Simulation summary

According to r²SCAN+rVV10, amorphous Ga61Sn29Hf10 oxide (remark: a learned potential made the glass; this method failed its lab check; its conductivities tend to be low) has an Allen-Feldman thermal conductivity at 300 K of 0.845 W m-1 K-1 and a thermal diffusivity a (T = 300 K) of 0.331 mm²/s.
At the r²SCAN+rVV10 level, amorphous Hf$_{0.71}$Al$_{0.19}$Zr$_{0.1}$O$_{1.248}$N$_{0.438}$ (remark: a learned potential made the glass; this method failed its lab check; its conductivities tend to be low) shows an Allen-Feldman thermal conductivity at 300 K of 0.826 W m-1 K-1 and a thermal diffusivity a (T = 300 K) of 0.331 mm²/s.
According to r²SCAN+rVV10, amorphous 40.8Al$_{2}$O$_{3}$·49.3ZrO$_{2}$·9.9HfO$_{2}$ (remark: a learned potential made the glass; this method failed its lab check; its conductivities tend to be low) has an Allen-Feldman thermal conductivity at 300 K of 1.12 W m-1 K-1 and a thermal diffusivity a (T = 300 K) of 0.440 mm²/s.
According to r²SCAN+rVV10, amorphous Hf$_{0.74}$La$_{0.26}$O$_{1.203}$N$_{0.445}$ (remark: a learned potential made the glass; this method failed its lab check; its conductivities tend to be low) has an Allen-Feldman thermal conductivity at 300 K of 0.769 W m-1 K-1 and a thermal diffusivity a (T = 300 K) of 0.329 mm²/s.
According to r²SCAN+rVV10, amorphous 60.8SnO$_{2}$·17Ga$_{2}$O$_{3}$·22.2MgO (remark: a learned potential made the glass; this method failed its lab check; its conductivities tend to be low) has an Allen-Feldman thermal conductivity at 300 K of 0.843 W m-1 K-1 and a thermal diffusivity a (T = 300 K) of 0.333 mm²/s.
According to r²SCAN+rVV10, amorphous Ge$_{11}$Si$_{5}$Te$_{68}$Se$_{16}$ (remark: a learned potential made the glass; this method failed its lab check; its conductivities tend to be low) has an Allen-Feldman thermal conductivity at 300 K of 0.122 W m-1 K-1 and a thermal diffusivity a (T = 300 K) of 0.107 mm²/s.
According to r²SCAN+rVV10, amorphous 82.2TiO$_{2}$·11.1Nb$_{2}$O$_{5}$·6.7SiO$_{2}$ (remark: a learned potential made the glass; this method failed its lab check; its conductivities tend to be low) has an Allen-Feldman thermal conductivity at 300 K of 1.08 W m-1 K-1 and a thermal diffusivity a (T = 300 K) of 0.431 mm²/s.
At the r²SCAN+rVV10 level, amorphous Ge$_{27}$Si$_{22}$Sb$_{12}$Se$_{39}$ (remark: a learned potential made the glass; this method failed its lab check; its conductivities tend to be low) shows an Allen-Feldman thermal conductivity at 300 K of 0.189 W m-1 K-1 and a thermal diffusivity a (T = 300 K) of 0.135 mm²/s.
At the r²SCAN+rVV10 level, amorphous (Ga$_{2}$O$_{3}$)$_{0.451}$(In$_{2}$O$_{3}$)$_{0.189}$(ZnO)$_{0.361}$ (remark: a learned potential made the glass; this method failed its lab check; its conductivities tend to be low) shows an Allen-Feldman thermal conductivity at 300 K of 0.798 W m-1 K-1 and a thermal diffusivity a (T = 300 K) of 0.310 mm²/s.
At the r²SCAN+rVV10 level, amorphous Si55K30Na15 oxide (remark: a learned potential made the glass; this method failed its lab check; its conductivities tend to be low) shows an Allen-Feldman thermal conductivity at 300 K of 0.599 W m-1 K-1 and a thermal diffusivity a (T = 300 K) of 0.335 mm²/s.
At the r²SCAN+rVV10 level, amorphous Si$_{0.61}$La$_{0.39}$O$_{1.381}$N$_{0.283}$ (remark: a learned potential made the glass; this method failed its lab check; its conductivities tend to be low) shows an Allen-Feldman thermal conductivity at 300 K of 0.668 W m-1 K-1 and a thermal diffusivity a (T = 300 K) of 0.338 mm²/s.
At the r²SCAN+rVV10 level, amorphous As31Ge7Se62 (remark: a learned potential made the glass; this method failed its lab check; its conductivities tend to be low) shows an Allen-Feldman thermal conductivity at 300 K of 0.144 W m-1 K-1 and a thermal diffusivity a (T = 300 K) of 0.110 mm²/s.
According to r²SCAN+rVV10, amorphous Ga26Ge12Se62 (remark: a learned potential made the glass; this method failed its lab check; its conductivities tend to be low) has an Allen-Feldman thermal conductivity at 300 K of 0.192 W m-1 K-1 and a thermal diffusivity a (T = 300 K) of 0.135 mm²/s.
According to r²SCAN+rVV10, amorphous Si$_{0.68}$Mg$_{0.32}$O$_{0.84}$N$_{0.56}$ (remark: a learned potential made the glass; this method failed its lab check; its conductivities tend to be low) has an Allen-Feldman thermal conductivity at 300 K of 1.16 W m-1 K-1 and a thermal diffusivity a (T = 300 K) of 0.542 mm²/s.
At the r²SCAN+rVV10 level, amorphous C91H9 at 2.375 g/cm³ (remark: a learned potential made the glass; this method failed its lab check; its conductivities tend to be low) shows an Allen-Feldman thermal conductivity at 300 K of 1.71 W m-1 K-1 and a thermal diffusivity a (T = 300 K) of 0.926 mm²/s.
At the r²SCAN+rVV10 level, amorphous Ti80Pb20 oxide (remark: a learned potential made the glass; this method failed its lab check; its conductivities tend to be low) shows an Allen-Feldman thermal conductivity at 300 K of 0.911 W m-1 K-1 and a thermal diffusivity a (T = 300 K) of 0.371 mm²/s.